Q: What does r2SCAN meta-GGA give for Mg₂Pd₄Pt₂P (space group I4/mmm)?
A: The colour CIELAB (L*) is 78, the colour CIELAB (a*) is 5, the colour CIELAB (b*) is 4 and the colour CIELAB (C*) is 6.

Q: What does r2SCAN+rVV10 give for CsK₂BS₃ (space group Pmmn)?
A: The distance to the next valence band is 0.06 eV.

Q: What does r2SCAN meta-GGA give for LiSr₂Pt₄Si₃ (space group P-4m2)?
A: The permittivity at 633 nm (ε1) is -7.4 and the permittivity at 633 nm (ε2) is 10.

Q: What does r2SCAN meta-GGA give for Co₃Ni (space group I4/mmm)?
A: The volume is 10.7 Å³ per atom.